{"formula": "BaO12Ru3", "sg": "R3c, #161", "xc": "r²SCAN", "mass density [g/cm³]": 2.96}
{"formula": "Fe2O24P6TeV3", "sg": "P1, #1", "xc": "r2SCAN+U", "mass density [g/cm³]": 3.60}
{"formula": "FeLa2O6Sn", "sg": "R-3, #148", "xc": "r2SCAN+U", "mass density [g/cm³]": 6.91}
{"formula": "La2PtRhSi4", "sg": "Amm2, #38", "xc": "r²SCAN", "mass density [g/cm³]": 7.45}
{"formula": "NiPt8", "sg": "I4/mmm, #139", "xc": "r²SCAN", "mass density [g/cm³]": 20}
{"formula": "BiCaLaO6Sr", "sg": "P-4n2, #118", "xc": "r²SCAN", "mass density [g/cm³]": 6.39}
{"formula": "Cd2OSe", "sg": "Pnma, #62", "xc": "r²SCAN", "mass density [g/cm³]": 6.53}
{"formula": "BiCuS2", "sg": "Pm, #6", "xc": "r²SCAN", "mass density [g/cm³]": 6.25, "lab value": "BiCuS2 (emplectite, Pnma): density 6.38 g/cm³ (298 K)"}
{"formula": "ordered LaNi2In0.5Ga1.5", "sg": "P-4m2, #115", "xc": "r²SCAN", "mass density [g/cm³]": 7.68}
{"formula": "BaMn2NP", "sg": "Cmcm, #63", "xc": "r²SCAN", "remark": "elastically unstable", "mass density [g/cm³]": 5.18}
{"formula": "AuLa2Si3Zn4", "sg": "P-4m2, #115", "xc": "r²SCAN", "mass density [g/cm³]": 7.18}
{"formula": "AlLaSn", "sg": "I4_1md, #109", "xc": "r²SCAN", "mass density [g/cm³]": 5.83}
{"formula": "Ca3O7Ti2", "sg": "Cmcm, #63", "xc": "r²SCAN", "mass density [g/cm³]": 3.82, "lab value": "Ca3O7Ti2 (Cmc21): density 3.75 g/cm³ (annealed at 1200 C)"}
{"formula": "Mg3PtAu", "sg": "Fmmm", "xc": "r²SCAN", "remark": "elastically unstable", "mass density [g/cm³]": 8.36}
{"formula": "InS5SbSr2", "sg": "Cmc2_1, #36", "xc": "r2SCAN+rVV10", "mass density [g/cm³]": 4.30}
{"formula": "BaPtAuBiSb", "sg": "P21/m", "xc": "r2SCAN+rVV10", "mass density [g/cm³]": 11}
{"formula": "Nb2Ru3Y", "sg": "P4/mmm, #123", "xc": "r²SCAN", "mass density [g/cm³]": 9.26}
{"formula": "GaIrMgPt", "sg": "F-43m, #216", "xc": "r²SCAN", "remark": "elastically unstable", "mass density [g/cm³]": 13.9}
{"formula": "AgBaCuSe2", "sg": "Cmme, #67", "xc": "r2SCAN+rVV10", "remark": "elastically unstable", "mass density [g/cm³]": 6.48}
{"formula": "FeNbO6Sr2", "sg": "Fm-3m, #225", "xc": "r2SCAN+U", "mass density [g/cm³]": 5.53}
{"formula": "Bi2Se3", "sg": "C2/m, #12", "xc": "r2SCAN+rVV10", "mass density [g/cm³]": 7.31, "lab value": "Bi2Se3 (paraguanajuatite, R-3m): density 7.68 g/cm³ (single crystal)"}
{"formula": "B2F8Sr", "sg": "P-3m1, #164", "xc": "r2SCAN+rVV10", "remark": "elastically unstable", "mass density [g/cm³]": 3.17}
{"formula": "ordered SbTe0.5S2.5", "sg": "Cmcm, #63", "xc": "r2SCAN+rVV10", "mass density [g/cm³]": 3.69}
{"formula": "CrLaO6Ti", "sg": "P-31c, #163", "xc": "r2SCAN+U", "mass density [g/cm³]": 4.89}
{"formula": "CsO6ScSe2", "sg": "Pnma, #62", "xc": "r²SCAN", "mass density [g/cm³]": 4.12}
{"formula": "BCCl3La3", "sg": "P2_1/m, #11", "xc": "r²SCAN", "mass density [g/cm³]": 5.15}
{"formula": "F6KRb2V", "sg": "C2/m, #12", "xc": "r2SCAN+U", "mass density [g/cm³]": 3.58, "lab value": "F6KRb2V (elpasolite, Fm-3m): density 3.59 g/cm³ (powder)"}
{"formula": "CrSnF4", "sg": "I41md", "xc": "r2SCAN+U", "mass density [g/cm³]": 4.37}
{"formula": "C8H12CoN2O4S", "sg": "Pmc2_1, #26", "xc": "r2SCAN+rVV10", "mass density [g/cm³]": 1.95}
{"formula": "Bi2S8Sn3", "sg": "C2/m, #12", "xc": "r2SCAN+rVV10", "mass density [g/cm³]": 5.02}
{"formula": "InNbS2", "sg": "P-6m2", "xc": "r²SCAN", "mass density [g/cm³]": 5.60}
{"formula": "Ga3IrLa4", "sg": "Pmm2, #25", "xc": "r²SCAN", "mass density [g/cm³]": 7.40}